Simulation summary

Crystal	Space group	experiment	Method	Result
Sr2MgRuO6	R-3, no. 148	-	r2SCAN	density of states at the Fermi level 0.37 per eV per atom
ordered Ba0.75Sr0.25F2	I4/mmm, no. 139	-	r2SCAN	energy separation ΔE to the next valence band 0.00 eV
ScZrTi2P2	I4mm, no. 107	-	r2SCAN	C11 217 GPa; C12 118 GPa; C13 75.4 GPa; C33 287 GPa; C44 97.0 GPa; C66 125 GPa
CaBiFe2O6	R3	-	r2SCAN+U	Fe–O nearest-neighbor distance 1.96 Å; Bi–O nearest-neighbor distance 2.26 Å; Ca–O nearest-neighbor distance 2.32 Å
MgAu6Al5	Cmmm, no. 65	-	r2SCAN	mean Mg Bader volume 5.4 Å3; mean Au Bader volume 25.5 Å3; mean Al Bader volume 7.4 Å3
Lu5Ir4Ge10	P4/mbm, no. 127	-	r2SCAN	density of states at the Fermi level 0.33 per eV per atom
MnRh4Ga3	R-3m	-	r2SCAN	V/N 13.6 A^3/atom
C11H13N3O3	P21	-	HSE06	theoretical minimum vertical gap between the valence and conduction bands 4.02 eV; theoretical band gap with SOC 3.83 eV
La4Pd3Al	Pmm2, no. 25	-	r2SCAN	mean Bader charge on lanthanum atoms 1.30 e; mean Bader charge on palladium atoms -1.49 e; mean Bader charge on aluminum atoms -0.71 e
Y3Pd3In2Sn	Amm2	-	r2SCAN	⟨ε_2^inter⟩ (800–2500 nm) 23
NiPdAs	P-62m, no. 189	NiPdAs (majakite): density 10.5 g/cm³ (calculated from cell, X-ray)	r2SCAN	rigidity modulus 26.3 GPa; Young's modulus E 75.0 GPa; transverse contraction ratio 0.42; ρ 9.64 g/cm^3; bulk modulus B 166 GPa; universal anisotropy index A^U 0.72
SrIrGa3Al	Pmma, no. 51	-	r2SCAN	V/N 19.5 A^3/atom